We ran r2SCAN+rVV10 on Ag3LaZr2 (P4/mmm) (remark: doubtful: it includes the strain energy of another functional's geometry) and found that its formation energy is 0.0 eV per atom. When Y3ZnGa2 (I4/mmm) (+3% biaxial strain in the (001) plane, other dimensions held) is calculated with DFT (r2SCAN), the density of states within about 0.4 eV of the Fermi level is 0.547 states/eV per atom, the energy relative to the unstrained cell is 17.51 meV/atom and the mean in-plane stress, positive in tension is 4.104 GPa. When NbV5 (P-3m1) (uniaxial [0001] strain of +2%) is calculated with MACE-MPA-0 (machine-learned potential), the energy relative to the unstrained cell is 1.279 meV/atom and the uniaxial stress, positive in tension is 1.555 GPa. We ran DFT (LDA) on MnGe2 (I4/mmm) and found that its volume is 13 Å³ per atom. We ran hybrid DFT (HSE06) on MgC2 (P42/mnm) (+1.6% biaxial strain in the (001) plane, other dimensions held) and found that its calculated band gap is 3.9 eV. When nickel(II) perrhenate (NiRe2O8) (P-3) (ferromagnetic alignment) is calculated with LDA+U, the net magnetic moment is 0.2 μB per atom. We ran DFT (r2SCAN) on Nb3Si5C8 (P3m1) and found that its formation energy is 0.0 eV per atom. When LiZn2AlSe4 (I-4) (in the LiCd2AlSe4 lattice) is calculated with sX-LDA, the calculated smallest direct gap is 2.422 eV and the hole mass (harmonic mean over directions) is 0.521 m_e. When SnSe (SOL-B) is measured, the formation enthalpy is -22.6 kcal/mol, or -0.49 eV/atom (298 K). We ran TM on tin(II) selenide (SnSe) (P6_3/mmc) and found that its formation energy is -0.4 eV per atom. We ran hybrid DFT (HSE06) on Rb2PdH6 (Fm-3m) (+1% biaxial (001) strain at constant perpendicular cell length) (remark: doubtful) and found that its mean electron effective mass is 0.68 electron masses. We ran DFT (r2SCAN) on Zr2PtNiGe2 (R3m) and found that its elastic Debye temperature is 364.4 K. We ran rev-vdW-DF2 on Mo2VReS8 (Imm2) ((010) biaxial strain, ε = +2.4%) (remark: doubtful: the gap is so narrow that the bands may be inverted) and found that its hole mass (harmonic mean over directions) is 0.760 m_e.